Simulation summary

HCHO* → HCO* + H* on Ru(0001) already carrying 5.9 × 10¹⁴ CH3/cm² (1.02 nm² cell) was studied in harmonic transition-state theory on RPBE//rev-vdW-DF2 (remark: an adsorbed state may be short-lived), where its lg(k_rev/s⁻¹) at 300 °C, site-normalised, unit coverages equals 5.1.
Within harmonic transition-state theory on r²SCAN+rVV10//rev-vdW-DF2, HI* dissociation into H* and I* on CO-covered Rh(111) (CO coverage 9.9 nm⁻²) (1.01 nm² cell) (remark: the same calculation in rev-vdW-DF2 missed its lab check on clean surfaces' barriers; the slab's lower magnetic state isn't used) is found to have a lg(k_rev/s⁻¹) at 300 °C, site-normalised, unit coverages of -2.2.
Within harmonic transition-state theory on optB88-vdW//rev-vdW-DF2, the reaction Si3H8* → SiH3SiH2SiH2* + H* on Ni-terminated δ-Ni2Si(100) (axes b < a < c) precovered with 2.9 CH2CHCH2 per nm² (1.05 nm² cell) (remark: the same calculation in rev-vdW-DF2 missed its lab check on clean surfaces' barriers; the layer rearranges into a higher form than its reference, and a lower one may exist; an adsorbate has partly split) is found to have a lg(k_rev/s⁻¹) at 300 °C, site-normalised, unit coverages of 9.4.
Within harmonic transition-state theory on RPBE//rev-vdW-DF2, the reaction SiCl3* → SiCl2* + Cl* on Ru/Si-terminated CsCl-type RuSi(110) precovered with 14.4 Si per nm² (0.97 nm² cell) (remark: the surface itself rearranges) is found to have a lg(k_rev/s⁻¹) at 300 °C, site-normalised, unit coverages of 6.1.
Within harmonic transition-state theory on r²SCAN+rVV10//rev-vdW-DF2, the reaction Ir(MeCp)(chd)* → Ir(chd)* + (MeCp)* on Ir(100) (chd: 1,3-cyclohexadiene) (remark: the same calculation in rev-vdW-DF2 missed its lab check on barriers) is found to have a lg(k_rev/s⁻¹) at 300 °C, site-normalised, unit coverages of -4.4 and a log10 of the reactive sticking coefficient at 300 °C of 0.0.
Within harmonic transition-state theory on r²SCAN+rVV10//rev-vdW-DF2, the reaction MoCp2Cl2* + Zn* → MoCp2Cl* + ZnCl* on Mo(110) (remark: the same calculation in rev-vdW-DF2 missed its lab check on barriers; an adsorbate's ring lies on the surface, and has nearly left its metal; the barrier may be far too high, as the path may not begin at the reactant's lowest pose; DFT didn't follow the whole path) is found to have a lg(k_rev/s⁻¹) at 300 °C, site-normalised, unit coverages of -28.0.